Calculated properties

With RPBE//r²SCAN+rVV10, we obtain for the removal of one surface atom as SiBr2(g) on Si(100)-(2×1), with one H on each dimer atom, after replacing 6.8 H per nm² by Br (1.18 nm² cell) (remark: not checked against measurements; an upper bound) a removal energy (at the easiest site found, with any ligands taken from the surface) of 3.72 eV.

With HSE06//r²SCAN+rVV10, we obtain for the removal of one surface atom as InF3(g) on initially bare InP(110), after adsorbing 10.9 F per nm² (1.47 nm² cell) (remark: not checked against measurements; a rebuilt layer, which a real surface needn't reach; an upper bound) a removal energy (at the easiest site found, with any ligands taken from the surface) of 3.94 eV.

With RPBE//r²SCAN+rVV10, we obtain for the removal of one surface atom as H2O(g) on fluorine-terminated wurtzite ZnO(0001) with 5.6 F/nm² in bridging sites, after HF adsorption at 5.5 molecules/nm² (lateral cell area of 1.08 nm²) (remark: not checked against measurements; a rebuilt layer, which a real surface needn't reach; an upper bound; the polar slab has an unscreened field) a removal energy (at the easiest site found, with any ligands taken from the surface) of 1.73 eV.

With RPBE//r²SCAN+rVV10, we obtain for the removal of one surface atom as AlF3(g) on a-Al2O3 with surface OH (rearranged structure) after OH → F exchange at 3.6 sites/nm² (lateral cell area of 1.11 nm²) (remark: not checked against measurements; a rebuilt layer, which a real surface needn't reach; an upper bound; one patch of a glass that a learned potential made) a removal energy (at the easiest site found, with any ligands taken from the surface) of 3.04 eV.

With RPBE//r²SCAN+rVV10, we obtain for the removal of one surface atom as RuI4(g) on clean RuAl(110) surface after uptake of 12.0 I atoms/nm² (lateral cell area of 1.00 nm²) (remark: not checked against measurements; a rebuilt layer, which a real surface needn't reach; an upper bound; r2SCAN+rVV10's magnetism here may be an artefact) a removal energy (at the easiest site found, with any ligands taken from the surface) of 0.39 eV.

With rev-vdW-DF2//r²SCAN+rVV10, we obtain for the removal of one surface atom as TiF4(g) on initially clean rutile TiO2(110) with 7.8 O atoms per nm² each replaced by 2 F atoms (lateral cell area of 1.15 nm²) (remark: not checked against measurements; a rebuilt layer, which a real surface needn't reach; an upper bound; sensitive to the slab's thickness) a removal energy (at the easiest site found, with any ligands taken from the surface) of 3.20 eV.

With r²SCAN+rVV10, we obtain for the removal of one surface atom as H2O(g) on rearranged form of amorphous SiO2 with OH, after adsorbing 2.8 HF per nm² (1.45 nm² cell) (remark: not checked against measurements; a rebuilt layer, which a real surface needn't reach; an upper bound; one patch of a glass that a learned potential made) a removal energy (at the easiest site found, with any ligands taken from the surface) of 0.58 eV.

With rev-vdW-DF2//r²SCAN+rVV10, we obtain for the removal of one surface atom as HfCl4(g) on amorphous HfO2 with 7.5 oxygen atoms per nm² of its clean surface exchanged for chlorine at 2 Cl per O (lateral cell area of 1.20 nm²) (remark: not checked against measurements; a rebuilt layer, which a real surface needn't reach; an upper bound; one patch of a glass that a learned potential made; the slab may be too thin) a removal energy (at the easiest site found, with any ligands taken from the surface) of 0.88 eV.

With HSE06//r²SCAN+rVV10, we obtain for the removal of one surface atom as SiF4(g) on rearranged form of amorphous Si3N4 with F and NH, after replacing 5.2 N per nm² by 3 F each (lateral cell area of 1.16 nm²) (remark: not checked against measurements; a rebuilt layer, which a real surface needn't reach; an upper bound; one patch of a glass that a learned potential made) a removal energy (at the easiest site found, with any ligands taken from the surface) of -0.09 eV.

Calculations on the removal of one surface atom as Ru(g) on bare Ru(0001) (0.76 nm² cell) with rev-vdW-DF2//r²SCAN+rVV10 (remark: not checked against measurements; an upper bound) yield a removal energy (at the easiest site found, with any ligands taken from the surface) of 8.71 eV.

With RPBE//r²SCAN+rVV10, we obtain for the removal of one surface atom as AlH3(g) on aluminum (111) surface, bare before adsorption, with 10.9 × 10¹⁴ H atoms/cm² adsorbed (lateral cell area of 0.83 nm²) (remark: not checked against measurements; a rebuilt layer, which a real surface needn't reach; an upper bound) a removal energy (at the easiest site found, with any ligands taken from the surface) of 1.12 eV.

With r²SCAN+rVV10, we obtain for the removal of one surface atom as GeH2(g) on Si0.5Ge0.5(100)-(2×1), with one H on each dimer atom, after adsorbing 4.9 HF per nm² (1.23 nm² cell) (remark: not checked against measurements; a rebuilt layer, which a real surface needn't reach; an upper bound; one random arrangement of the alloy) a removal energy (at the easiest site found, with any ligands taken from the surface) of 3.13 eV.

Calculations on the removal of one surface atom as CuO(g) on copper (110) surface, bare before adsorption, with 8.4 × 10¹⁴ O atoms/cm² adsorbed (lateral cell area of 0.72 nm²) with RPBE//r²SCAN+rVV10 (remark: not checked against measurements; a rebuilt layer, which a real surface needn't reach; an upper bound) yield a removal energy (at the easiest site found, with any ligands taken from the surface) of 3.99 eV.

With RPBE//r²SCAN+rVV10, we obtain for the removal of one surface atom as ZrCl4(g) on initially bare ZrO2(-111) (monoclinic phase), 3.0 O/nm² exchanged, 2 Cl in for every O out (lateral cell area of 1.33 nm²) (remark: not checked against measurements; an upper bound) a removal energy (at the easiest site found, with any ligands taken from the surface) of 2.05 eV.

Calculations on the removal of one surface atom as GaF3(g) on amorphous InGaZnO4 with 7.7 oxygen atoms per nm² of its clean surface exchanged for fluorine at 2 F per O (lateral cell area of 1.16 nm²) with RPBE//r²SCAN+rVV10 (remark: not checked against measurements; a rebuilt layer, which a real surface needn't reach; an upper bound; one patch of a glass that a learned potential made) yield a removal energy (at the easiest site found, with any ligands taken from the surface) of 1.32 eV.

With HSE06//r²SCAN+rVV10, we obtain for the removal of one surface atom as NH3(g) on AlN(10-10), with one F on each top Al and one H on each top N, after adsorbing 6.5 HF per nm² (lateral cell area of 0.93 nm²) (remark: not checked against measurements; a rebuilt layer, which a real surface needn't reach; an upper bound) a removal energy (at the easiest site found, with any ligands taken from the surface) of 1.22 eV.

With RPBE//r²SCAN+rVV10, we obtain for the removal of one surface atom as GeCl2(g) on initially bare Ge(100), with buckled dimers (p(2×2)), after adsorbing 6.3 HCl per nm² (1.28 nm² cell) (remark: not checked against measurements; a rebuilt layer, which a real surface needn't reach; an upper bound) a removal energy (at the easiest site found, with any ligands taken from the surface) of -0.01 eV.

With RPBE//r²SCAN+rVV10, we obtain for the removal of one surface atom as Ir(g) on iridium (111) surface, bare before adsorption, with 7.9 × 10¹⁴ N atoms/cm² adsorbed (lateral cell area of 0.76 nm²) (remark: not checked against measurements; an upper bound) a removal energy (at the easiest site found, with any ligands taken from the surface) of 7.18 eV.